At the DFT-HSE06 level, Zn2MnNbO6 (space group P1, no. 1) shows a V/N of 10.7 Å3/atom. According to DFT-HSE06, a neutral native Zr interstitial (Zr_i) in Zr2N2O (space group I4/mmm, no. 139) (25-atom supercell) (remark: doubtful: the moment doesn't fit the electron count, so bands are partly filled on this k-mesh) has a calculated maximum gap around the Fermi energy of 1.786 eV, a calculated E_LUMO − E_HOMO of 0.000 eV, a net spin magnetic moment per cell of 1.5 μ_B and a largest on-site spin moment of 0.617 μ_B. According to DFT-r2SCAN, the (010) surface of SrHOI (space group Pnma) (10.5 Å film) has an IP of 5.41 eV. At the DFT (LDA) level, rhombohedral Bi2Se3 (space group R-3m) shows a calculated maximum gap around the Fermi energy of 0.299 eV and a calculated E_LUMO − E_HOMO of 0.299 eV. Measurements on it find a band gap of 0.27 eV (tetradymite, 298 K).